formula	system	functional	remark	result
bond-breaking step Ir(CH2CHCH2)(CO)3* → Ir(CH2CHCH)(CO)3* + hydrogen adatom on iridium (111) with a preadsorbed CO density of 5.6 nm⁻²	1.61 nm² cell	harmonic transition-state theory on rev-vdW-DF2	this method missed its lab check on clean surfaces' barriers; a bond is so stretched that an adsorbate may be little more than its pieces; a ligand is bound by another atom than usual; an adsorbed state may be short-lived; the barrier may be far too high, as the path may not begin at the reactant's lowest pose; may be too fast, as any rise to the separated fragments isn't counted	log10 of the forward rate constant in s⁻¹ (200 °C) 4.9; log10 of the forward rate constant in s⁻¹ (300 °C) 6.3; log10 of the forward rate constant in s⁻¹ (400 °C) 7.2
reaction of 1,5-COD* with O* forming cyclo[CCH2CH2CHCHCH2CH2CH]* and OH* at Rh(100)	cod: 1,5-cyclooctadiene	harmonic transition-state theory on RPBE//rev-vdW-DF2	-	log10 of the forward rate constant in s⁻¹ (200 °C, per site at unit coverages) 3.8; log10 of the forward rate constant in s⁻¹ (300 °C, per site at unit coverages) 5.3; log10 of the forward rate constant in s⁻¹ (400 °C, per site at unit coverages) 6.4; log10 of the backward rate constant in s⁻¹ (300 °C, per site at unit coverages) 2.6